With transition-state theory on rev-vdW-DF2//r2SCAN+rVV10, we obtain for (cyclopentadienyl)tris(dimethylamido)hafnium adsorbed on a full inhibitor layer of benzenethiol (bound by PhSH → C6H5* + S* + ½ H2; 2.0 per nm²) on clean W(110) (1.48 nm² cell) (remark: not checked against measurements; with estimated vibrations) an Arrhenius activation energy of molecular desorption at 250 °C of 0.78 eV, a log10 of the molecular desorption rate constant in s⁻¹ at 150 °C of 9.8, a log10 of the molecular desorption rate constant in s⁻¹ at 250 °C of 11.6 and a log10 of the molecular desorption rate constant in s⁻¹ at 350 °C of 12.8.
Calculations on randomly placed Ti vacancies in Al3Ti (titanium trialuminide) in I4/mmm, #139 (D022 structure, 3.1 per 100 lattice sites, or 12% of the Ti sites) with LDA on PBEsol geometries yield a density of states at the Fermi level of 0.44 states/(eV atom).
Calculations on an O atom (bonded to 4 Zn; 3.21 Å from the defect) at an O vacancy holding one H (charge +1; as H on metal; the missing O was bonded to 2 In and 2 Zn; nearest metals In at 2.1 Å, Zn at 2.2 Å, In at 2.5 Å, Zn at 2.7 Å and Zn at 2.7 Å) in amorphous ternary oxide containing indium and zinc in a mole ratio of 1 to 3 with r2SCAN (remark: not checked against measurements; a learned potential made the glass; without the cell's charged background, about 0.2 eV higher per unit of positive charge; with the core hole its sign may differ) yield a ΔE_B(O 1s, initial state) with respect to the pristine-film O average of -0.13 eV and a change in the atom's initial-state O 1s binding energy on introducing the defect of 0.17 eV.
Calculations on the reaction MoCl5 → MoCl4* + Cl* at a full inhibitor layer of pyridine (bound by pyridine → C5H4N* + H*; 3.8 per nm²), less one molecule per cell, on bare C54-TiSi2(001) (1.57 nm² cell) with rev-vdW-DF2//r2SCAN+rVV10 (remark: not checked against measurements; the inhibitors move aside, over an unknown barrier; the slab has a lower form) yield an apparent barrier (transition state vs. separated reactants) of -3.77 eV, a ΔE‡ (from the adsorbed state) of 0.28 eV and a shift of the transition-state energy by the inhibitor, inhibited less uninhibited surface, each at its best site of 3.03 eV.
Calculations on a free pair of neutral nitrogen and aluminum atoms (lowest electronic state found, head-on collision, by centre-of-mass energy) with scalar-relativistic ωB97M-V (remark: not checked against measurements) yield a minimum interatomic separation R_min in a collision at 1000 eV of 0.2973 angstrom and a minimum interatomic separation R_min in a collision at 3000 eV of 0.1675 angstrom.
Calculations on the step in which adsorbed CH3OH and adsorbed O react to give adsorbed CH3O and adsorbed OH on Mo(111) with harmonic transition-state theory on RPBE//rev-vdW-DF2 yield a log10 k_b (s⁻¹ per site, unit coverages) at 300 °C of 8.4.
Calculations on a Zn atom (with a share of the trapped electrons; neighbours O at 1.95, 2.06 and 2.08 Å; nearest metal Zn at 2.41 Å; 2.5 Å from the defect) at interstitial H (charge -1; as a hydroxyl; nearest metals Ga at 2.5 Å, Ga at 2.5 Å, Zn at 2.5 Å, Zn at 2.6 Å and Zn at 2.8 Å) in amorphous ternary oxide containing gallium and zinc in a mole ratio of 1 to 1 with HSE06 ΔSCF on r2SCAN geometries (remark: not checked against measurements; a learned potential made the glass; metals trap two of the electrons, and in HSE06 such forms are almost never as stable as charge +1; without the cell's charged background, about 0.2 eV higher per unit of positive charge) yield a Zn 2p BE shift vs. mean Zn BE of the defect-free film of -0.71 eV.
Calculations on non-polar orthorhombic (Pbcn) HfO2 with Al on 6.25% of the cation sites and compensating vacancies on 1.56% of the O sites (clamped to the polar phase's (111) plane at +2% biaxial strain, in its own lowest orientation, one quasi-random Hf30Al2O63 cell) with r2SCAN (remark: not checked against measurements) yield a computed energy gap (counting any defect levels) of 4.51 eV.
Calculations on an O vacancy near the interface of amorphous Al2O3 on amorphous InGaZnO4 (1.2 Å into the amorphous Al2O3 from interface 1, at a site bonded to 2 Al + 1 Ga, Fermi level at the VBM of amorphous InGaZnO4, against O2 molecules) with HSE06 (remark: one site in one model; includes a wider rearrangement of the stack; not converged with the cell's size; not checked against measurements) yield a defect formation energy in charge state +1 of 2.37 eV and a defect formation energy in charge state 0 of 4.74 eV.
With harmonic transition-state theory on r2SCAN+rVV10//rev-vdW-DF2, we obtain for the reaction O2* → 2 O* on Rh(111) precovered with 11.9 O per nm² (1.01 nm² cell) (remark: the same calculation in rev-vdW-DF2 missed its lab check on clean surfaces' barriers; any barrier to entering the layer is left out; the slab's lower magnetic state isn't used) a log10 of the reactive sticking coefficient at 300 °C, neglecting site blocking by the layer of -4.6.
With r2SCAN-D4//ωB97X-D3(BJ), we obtain for gaseous CH3I (name: iodomethane) an IP_ad of 9.30 eV.
Calculations on the reaction O-[C4H12NSi]* + Hf(NEtMe)4 → O-Hf(NEtMe)3* + [C4H12NSi]NEtMe (Hf(NEtMe)4 = tetrakis(ethylmethylamido)hafnium) at a full inhibitor layer of bis(dimethylamino)dimethylsilane (bound by SiMe2(NMe2)2 + H* → SiC4H12N* + C2H7N; 2.1 per nm²) on amorphous SiO2 with 4.1×10¹⁴ OH/cm² (1.45 nm² cell, gas at 10 Pa) with transition-state theory on HSE06-D3(BJ)//r2SCAN+rVV10 (remark: not checked against measurements; an unconfirmed saddle; one patch of a glass that a learned potential made; the slab has a lower form; with estimated vibrations) yield a decadic logarithm of the rate coefficient in s⁻¹ for reaction out of the adsorbed state at 250 °C of -15.9.
Calculations on a free pair of neutral argon and tantalum atoms (lowest electronic state found) with scalar-relativistic r2SCAN yield a highest occupied molecular orbital energy at a separation of 2.2 Å of -2.91 eV, a highest occupied molecular orbital energy at a separation of 2.4 Å of -4.02 eV, a highest occupied molecular orbital energy at a separation of 2.6 Å of -4.14 eV, a highest occupied molecular orbital energy at a separation of 2.8 Å of -4.26 eV, a highest occupied molecular orbital energy at a separation of 3 Å of -4.37 eV and a highest occupied molecular orbital energy at a separation of 3.25 Å of -4.49 eV.
Calculations on the gas-phase reaction SiHCl3 + (CH3)2NNH2 → SiCl3NHN(CH3)2 + H2 with ωB97M-V//ωB97X-D3(BJ) (remark: this method missed its lab check on activation energies) yield an activation enthalpy at 298 K relative to the separated reactants on the singlet surface of 146.2 kJ/mol.
Calculations on the gas-phase reaction AlF3 + H2O2 → Al(OOH)F2 + HF with r2SCAN-D4//ωB97X-D3(BJ) yield an enthalpy change from reactants to products at 298 K of 21.9 kJ/mol.
Calculations on an In atom (bonded to 5 O; 3.86 Å from the defect) at an O vacancy holding two H (charge 0; as two H on metals; the missing O was bonded to 3 Ga; nearest metals Ga at 1.6 Å, Ga at 2.1 Å, Ga at 2.8 Å, Ga at 2.9 Å and Zn at 3.3 Å) in melt-quenched amorphous InGaZnO4 (quench rate 3 K/ps) with r2SCAN (remark: not checked against measurements; a learned potential made the glass; includes a lasting rearrangement of the glass; with the core hole its sign may differ) yield a ΔE_B(In 1s, initial state) with respect to the pristine-film In average of -0.22 eV and a change in the atom's initial-state In 1s binding energy on introducing the defect of -0.23 eV.
Calculations on thermal ALD of PtSi on Si-terminated PtSi(011) (axes b < a < c) from Pt(CH3)3Cp, then Si2H6 (doses: 10 Pa for 2 s then 100 Pa for 10 s, with 5 s purges) with a mean-field microkinetic model on r2SCAN+rVV10//rev-vdW-DF2 (worse than guessing on published processes) (remark: this model missed its lab check; the model has no sink for the precursor's carbon, so any that stays limits growth; saturation is unsure, as dense layers rebuild the surface; no growth of PtSi, with solid SiC favoured; that may be false, as this functional puts deposition too far uphill) yield a net areal density of Pt atoms added per cycle at 100 °C of 0.00 atoms/nm², a net areal density of Si atoms added per cycle at 100 °C of 0.00 atoms/nm², a net areal density of Pt atoms added per cycle at 200 °C of 0.00 atoms/nm², a net areal density of Si atoms added per cycle at 200 °C of 0.00 atoms/nm², a net areal density of Pt atoms added per cycle at 300 °C of 0.00 atoms/nm² and a net areal density of Si atoms added per cycle at 300 °C of 0.00 atoms/nm².
With PBE0-D3(BJ)//ωB97X-D3(BJ), we obtain for the gas-phase dissociative ionization e⁻ + GaBr3(SMe2) → GaBr2(SMe2)⁺ + Br + 2 e⁻ (remark: not checked against measurements) a thermochemical threshold at 0 K of 10.10 eV.
Calculations on an ordered monolayer of the thiol C8H18S (R-SH → RS* + ½ H2, R = octyl) on bare Ag(111) (4.63 molecules per nm², 1 per cell) with optB88-vdW on rev-vdW-DF2 geometries (remark: not checked against measurements; without the metal adatoms that real thiolates bind) yield a reaction energy per molecule relative to the uncoated surface and gas-phase molecules (negative = favorable) of -1.60 eV.
With RPBE//r2SCAN+rVV10, we obtain for the ligand transfer F* + Hacac → acac* + HF, which hands acac to a top Hf atom (originally bonded to 5 F and 1 O) on amorphous HfO2 with 6.7 F/nm² (1.19 nm² cell) (remark: not checked against measurements; one patch of a glass that a learned potential made; the product has a lower form; the surface is metastable, as it has a lower form) an energy of the separated products relative to the separated reactants of 0.24 eV and an energy of the desorbed gaseous product relative to its adsorbed state of 0.19 eV.
With ωB97M-V without VV10//ωB97X-D3(BJ), we obtain for gaseous InH(OEt) (name: ethoxohydridoindium) a dipole moment of 1.70 D.
Calculations on Ni/1H-WSe2 monolayer with one upper-face Se monovacancy (one Ni atom, no substrate) with r2SCAN+rVV10 (remark: this method missed its lab check; the path crosses beside the opening) yield a saddle-point energy for passing through, measured from the free-atom limit of -1.45 eV, an energy relative to bulk Ni at the transition state for passing through of 3.40 eV and an energy of the penetration transition state referenced to the adatom on the pristine sheet of 1.15 eV.
Calculations on an individual Cu atom on the (110) surface of Ta with RPBE (remark: the same calculation in r2SCAN+rVV10 missed its lab check on barriers) yield a surface migration energy by the hopping mechanism, easiest direction of 0.285 eV.
Calculations on an O atom (bonded to 1 In and 3 Zn; to 4 Zn without the defect; 2.11 Å from the defect) at an O vacancy (charge +2; the missing O was bonded to 2 In and 2 Zn; nearest metals In at 1.8 Å, Zn at 2.2 Å, Zn at 2.5 Å, In at 2.9 Å and Zn at 3.2 Å) in amorphous In-Zn oxide (In:Zn = 1:5) with r2SCAN (remark: not checked against measurements; a learned potential made the glass; without the cell's charged background, about 0.2 eV higher per unit of positive charge; with the core hole its sign may differ) yield a ΔE_B(O 1s, initial state) with respect to the pristine-film O average of 0.11 eV and a change in the atom's initial-state O 1s binding energy on introducing the defect of 0.34 eV.
Calculations on one Kr atom in amorphous ZrO2 network (at one cell's lowest site, centred 2.26 Å from the nearest atom of the undisturbed glass, closest contact Kr to O 2.53 Å) with r2SCAN on r2SCAN+rVV10 geometries (remark: not checked against measurements; a learned potential made the glass; bonds of the glass change) yield a ΔE_sol (free gas → dissolved state, negative if exothermic) of 2.37 eV.
Calculations on the gas-phase dissociation RuO2H⁻ → RuO2⁻ + H with ωB97M-V//ωB97X-D3(BJ) (remark: not checked against measurements) yield a 0 K dissociation energy of 3.15 eV.
With DD-PBE0 on HSE06 geometries, we obtain for a substitutional Fe impurity at the Si site in Si2N2O (disilicon dinitride oxide) in Cmc21, #36 (charge +1, spin 3/2, about C1 symmetry, nucleus: Fe with 1 O at 1.74 Å and 3 N at 1.79 to 1.80 Å, part of the defect and with the most spin) (remark: the ground state is unsure) a spin density integrated over the atom's Voronoi cell of 3.358 electrons.
Calculations on a free pair of neutral vanadium and krypton atoms (lowest electronic state found) with scalar-relativistic r2SCAN yield an energy spacing of the two most stable electronic configurations identified at an interatomic distance of 0.6 Å of 0.79 eV, an energy spacing of the two most stable electronic configurations identified at an interatomic distance of 0.8 Å of 0.56 eV, an energy spacing of the two most stable electronic configurations identified at an interatomic distance of 1 Å of 0.59 eV, an energy spacing of the two most stable electronic configurations identified at an interatomic distance of 1.1 Å of 0.89 eV, an energy spacing of the two most stable electronic configurations identified at an interatomic distance of 1.2 Å of 0.06 eV and an energy spacing of the two most stable electronic configurations identified at an interatomic distance of 1.3 Å of 0.01 eV.
Calculations on hydridodimethylaluminium adsorbed on amorphous Si3N4 with 4.3 NH2 and 4.3 NH per nm² (1.16 nm² cell) with HSE06-D3(BJ)//r2SCAN+rVV10 (remark: not checked against measurements; one patch of a glass that a learned potential made; the slab has a lower form) yield a molecular adsorption energy (negative if bound) of -1.98 eV.
With LDA, we obtain for ZrO2, tetragonal, S.G. P42/nmc, cation sites 6.25% Al and 6.25% Ta (stress-free, one quasi-random Zr28Al2Ta2O64 cell) (remark: the same calculation in r2SCAN+rVV10 missed its lab check; the cell is held, and may deform if free; functionals disagree widely) a mean static dielectric constant at fixed strain of 45.5, a smallest principal component of the clamped static dielectric tensor of 20.0, an intermediate principal static dielectric constant at constant strain of 53.5 and a largest principal static relative permittivity ε^S of 62.9.
Calculations on the gas-phase dissociative electron attachment e⁻ + GaMe2I → GaMeI + CH3⁻ with r2SCAN-D4//ωB97X-D3(BJ) (remark: not checked against measurements) yield a thermochemical threshold at 0 K of 3.00 eV.
Calculations on the initial uptake of TaCl5 after the inhibitor (dimethylamino)trimethylsilane (100 Pa; a layer with a one-molecule gap in each cell wherever it stays) on bare W(110) versus amorphous Si3N4 with 4.3 NH2 and 4.3 NH per nm² (precursor at 10 Pa) with transition-state theory on r2SCAN+rVV10 (no better than guessing on published processes) (remark: this method missed its lab check on sticking probabilities; first steps on ideal surfaces, not a film's selectivity; one patch of a glass that a learned potential made; the slab has a lower form; this approach missed its lab check on selectivity; uptake on W(110) may be too high) yield a decadic logarithm of the uptake rate ratio r(W(110))/r(Si3N4) at 250 °C of 0.0, a decadic logarithm of the uptake rate ratio r(W(110))/r(Si3N4) at 400 °C of 0.0 and a decadic logarithm of the uptake rate ratio r(W(110))/r(Si3N4) at 550 °C of 0.1.